RPBE gives V_O close to an interface of Si(001)/SiO₂/La-doped HfO₂ (0.3 Å into the amorphous SiO2 from interface 3, the second interface of SiO2 with HfO2, total charge 0, reaction: the O vacancy + H2 → 2 H on its cations) (remark: one path at one site in one model; not checked against measurements) an energy of the initial state relative to the neutral site alone and H2 in the gas of 0.35 eV, an energy of the transition state relative to the neutral site alone and H2 in the gas of 0.53 eV and an energy of the final state relative to the neutral site alone and H2 in the gas of -0.52 eV.